Pt8Sb [I4/mmm] was studied in PBEsol, where its average volume per atom equals 16 Å³ per atom.